Simulation summary

Au$_3$FrS$_2$ (P$\bar{3}$m1); PBEsol0; calculated band gap 3.53 eV
InB$_3$N$_4$ (P$\bar{4}$3m), (111) plane strained biaxially by +1%; RS-DDH; calculated smallest direct gap 4.741 eV
Sc2ZrPdPt2 (C2/c), +2% biaxial strain in the (001) plane, other dimensions held; SevenNet-0 (machine-learned potential); lowest optical phonon at the zone centre (negative if imaginary) -40.32 cm⁻¹
Hf2SnPtTe8 (P3m1); r2SCAN meta-GGA (remark: doubtful: it includes the strain energy of another functional's geometry); formation energy -0.64 eV/atom